[transition-state theory on r2SCAN+rVV10] W(110), with half a layer of O in threefold hollows (2×1), MoF6 adsorbed, 1.13 nm² cell (remark: not checked against measurements; includes a rearrangement of the surface): Arrhenius parameter Ea of molecular desorption at 250 °C = 1.81 eV, log10 of the pre-exponential for desorption of the adsorbed molecule without reaction, in s⁻¹, at 250 °C = 17.0, log10(k_des/s⁻¹) for molecular desorption at 150 °C = -4.6, log10(k_des/s⁻¹) for molecular desorption at 250 °C = -0.5, log10(k_des/s⁻¹) for molecular desorption at 350 °C = 2.3, log10(k_des/s⁻¹) for molecular desorption at 450 °C = 4.3
[transition-state theory on rev-vdW-DF2//r2SCAN+rVV10] methylated amorphous SiO2 with 2.8 Si-CH3/nm² and 1.4 OH/nm² (model of SiOCH), tricarbonyl(trimethylenemethane)ruthenium adsorbed on a full inhibitor layer of butyltrihydroxysilane (bound by Si(nBu)(OH)3 → SiC4H11O3* + H*; 2.8 per nm²), less one molecule per cell,, 1.45 nm² of surface per supercell (remark: not checked against measurements; one patch of a glass that a learned potential made; the slab may have a lower form; with estimated vibrations): Arrhenius parameter Ea of molecular desorption at 250 °C = 0.56 eV, log10(k_des/s⁻¹) for molecular desorption at 150 °C = 10.9, log10(k_des/s⁻¹) for molecular desorption at 250 °C = 12.2, log10(k_des/s⁻¹) for molecular desorption at 350 °C = 13.0